DFT results

Ca3 Se1 Te2 (No. 194) was studied in r2SCAN+rVV10, where its formation energy equals -2.01 eV per atom. Within DFT-r2SCAN, Zr2ZnSi2 (Pmmn) is found to have a bulk modulus of 119 GPa. Within DFT-r2SCAN, Ga(OH)2Cl (P21/c) is found to have a calculated band gap of 4.76 eV. Within DFT-r2SCAN, Gd4Lu2Al9SiO23N (C2) is found to have a shear modulus of 112 GPa and a Young's modulus of 279 GPa. Within DFT-r2SCAN, Fe1 Mg2 N6 Ti3 (No. 12) is found to have a formation energy of -1.38 eV per atom. Within HSE06 with spin-orbit coupling, Br9 Ca1 Cs3 Sn2 (No. 165) is found to have an excess of the least direct gap over the band gap by HSE06 with spin-orbit coupling of 0.00 eV and a narrowing of HSE06's band gap by spin-orbit coupling of 0.13 eV. Within r2SCAN+rVV10, Al1 Ni2 Se4 (No. 166) is found to have a magnetic moment of 0.00 μB per atom. Al1 Li1 Mg1 S4 Zn1 (No. 7) was studied in DFT-r2SCAN, where its electrons' distance to the next band at their edge equals 0.76 eV, its holes' least distance to the next band, among the states near their edge equals 0.01 eV, its hole mass in the lightest direction equals 1.42 mₑ, its hole mass in the heaviest direction equals 2.51 mₑ, its distance from the holes' edge to the other spin's equals 0.00 eV and its holes' distance to the next band at their edge equals 0.02 eV. Within r2SCAN+rVV10, Cs1 O5 Sc3 (No. 62) is found to have a magnetic moment of 0.00 μB per atom. Within RPBE, a (101)-oriented surface of Ga10 Pd1 Ti4 Zn1 (No. 123) is found to have an adsorption energy of H by RPBE of -0.09 eV. Within DFT-HSE06, O4 Po1 Te1 (No. 62) is found to have a calculated least direct gap of 3.94 eV. Within DFT-r2SCAN, Er6 Pd2 Ru1 (No. 189) is found to have a bulk modulus of 76 GPa. Within DFT-PBEsol, the Cuᵢ defect in AlB2-type UB₂ is found to have a change of the cell's net moment with one Cu atom added of 0.00 μB. As2 Cd1 O6 (No. 193) was studied in r2SCAN+rVV10, where its density equals 6.01 g/cm³, its energy above competing phases equals 6 meV/atom and its cohesive energy equals 4.19 eV/atom. Within DFT-r2SCAN, Y1 Zn2 (No. 227) is found to have a magnetic moment of 0.00 μB per atom. O7 Pb2 Rb2 Ti2 (No. 164) was studied in DD-r2SCANH with spin-orbit coupling, where its calculated band gap equals 5.26 eV. Within DFT-r2SCAN, Co4NbNTe4 (I4/m) is found to have a largest atomic moment of 1.59 μB, a magnetisation of 0.00 T, a size of the spin polarisation at Fermi level of 0.00 % and a lead of parallel spins over the best other order of -39 meV per magnetic atom. O2 Pd1 (No. 58) was studied in DFT-r2SCAN, where its magnetic moment equals 0.00 μB per atom. Within DFT-r2SCAN, the (011) surface of Ag15HgCd8Ge7BSe32 (P1) (remark: may be polar) is found to have a surface energy of 0.32 J/m². Within DFT-r2SCAN, Ga4 O9 Sc2 (No. 193) is found to have a formation energy of -2.63 eV per atom. Within DFT-r2SCAN, a (102)-oriented surface of Al1 Rh2 Ti1 (No. 139) is found to have a surface energy of 2.28 J/m². Within r2SCAN+U, La4Mo3O12 (P-1) is found to have a density of 6.93 g/cm³ and an energy above competing phases of 34 meV/atom. Within r2SCAN+U, K6FeW2O12 (C2/m) is found to have a bulk modulus of 32 GPa. Within DFT-r2SCAN, B6 Mn23 (No. 225) is found to have a bulk modulus of 104 GPa. A (010)-oriented surface of La1 Mg1 O6 Sb1 Sr1 (No. 7) was studied in DFT-r2SCAN, where its surface energy equals 1.44 J/m². NaSmS2 (R-3m) was studied in r2SCAN+rVV10, where its formation energy equals -2.12 eV per atom. The As_Se defect in In2 Mg1 Se4 (No. 82) was studied in the study of a defect in HSE06 (with r2SCAN+rVV10's lattice and size correction), where its defect's donor level by HSE06, below the conduction-band bottom equals 1.83 eV, its defect's acceptor level by HSE06, above the valence-band top equals 1.40 eV and its defect's deepest level by HSE06, from the nearer band edge equals 0.94 eV. Within r2SCAN+rVV10, the (001) surface of HgBe4Te5 (P-4m2) (remark: may be polar) is found to have a surface energy of 0.96 J/m². IrSb (P63/mmc) was studied in DFT-r2SCAN, where its shear modulus equals 68 GPa and its Young's modulus equals 182 GPa. Within r2SCAN+U, Cr3 Fe2 O12 (No. 148) is found to have a magnetic moment of 0.00 μB per atom. Within DFT-r2SCAN, Au1 Hg1 Mn1 (No. 38) is found to have a volume of 18.9 Å³ per atom. Within DFT-r2SCAN, Cd1 Pt2 Ti1 (No. 123) is found to have an energy above competing phases of 12 meV/atom and a states at Fermi level of 0.43 per eV per atom.